DFT results

InSbSe (Cm), interstitial H; r²SCAN+rVV10 with HSE06 band edges; (1+/1-) level relative to the valence band maximum: 0.96 eV; (1+/1-) level's depth below the conduction band minimum: 0.55 eV
AgIn(Se0.625S0.375)2 (I-42d, tetragonal), random substitutional alloy; HSE06; computed band gap with SOC: 1.10 eV; computed band-gap bowing: 0.02 eV
cubic In2O3, Al on the In site complexed with Ga on the In site; PBE0; (1+/0) level relative to the valence band maximum: 1.05 eV
Sr(NO3)2 (Pa-3, cubic); r2SCAN; convex hull distance ΔE_hull: 0.0 meV/atom; cohesive energy Ec: 4.33 eV/atom; calculated density: 3.00 g/cm^3; vs experiment: density = 2.986 g/cm³ (single crystal, 293 K)
MnCo2Al3 (P4/mmm, tetragonal), (1 0 0) facet, MnCo2-terminated, with 3 Al beneath; r2SCAN; WF: 4.0 eV
Co3Ga2Ge2 (Immm, orthorhombic), (0 0 1) facet, terminated by half a plane of Co, with Ga beneath; r2SCAN; outward relaxation of surface Co atoms relative to the slab center: -0.18 Å
reidite (ZrSiO4) (I41/a, tetragonal), Mn on the Zr site; HSE06; (1-/2-) level relative to the valence band maximum: 2.21 eV; (1-/2-) level's depth below the conduction band minimum: 3.77 eV
sulvanite Cu3NbTe4 (P-43m, cubic), (1 1 0) facet, terminated by half a plane of Cu2Te2, with CuNbTe2 beneath, from the bulk band edges; HSE06; ionization energy: 4.9 eV